Computed values

diamond (C), silver substitutional (AgC), net spin 2 μB at charge -1 and 1 μB at charge -2 | HISS (remark: the spin is unsure; such values missed their lab check) | Eem^vert (e⁻ capture, initial q = -1): 1.07 eV | vertical photoionization energy for electron emission from charge state -2: 1.33 eV | vertical optical emission energy, defect to valence band, charge -2 before capture: 4.69 eV | vertical absorption energy for exciting a valence band electron to the defect at charge -1: 4.95 eV
Al1 N1, substitutional platinum on the aluminum site (PtAl), net spin 2 μB at charge +1 and 3 μB at charge 0 | DFT-HSE06 (remark: such energies were too low in their lab check) | Eem^vert (e⁻ capture, initial q = +1): 3.08 eV | vertical photoionization energy for electron emission from charge state 0: 4.70 eV | vertical optical emission energy, defect to valence band, charge 0 before capture: 0.89 eV | vertical absorption energy for exciting a valence band electron to the defect at charge +1: 2.51 eV
Hf1 O4 Zr1 (space group Pc), substitutional antimony on the hafnium site (SbHf), net spin 0 μB at charge -3 and 1 μB at charge -4, in a metastable form at charge -4 | DFT-r2SCAN (remark: one charge is never the lowest (negative U); the same atoms are lower as another defect; one charge would lose its carrier to a band; the host also self-traps holes; such energies were too low in their lab check) | vertical optical emission energy, defect to valence band, charge -4 before capture: 3.30 eV
Si, nickel–indium complex (Ni_i–In_Si), net spin 0 μB at charge +1 and 1 μB at charge 0 | DFT-r2SCAN (remark: such energies were too low in their lab check) | Eem^vert (e⁻ capture, initial q = +1): 0.67 eV | vertical photoionization energy for electron emission from charge state 0: 0.77 eV | vertical absorption energy for exciting a valence band electron to the defect at charge +1: 0.10 eV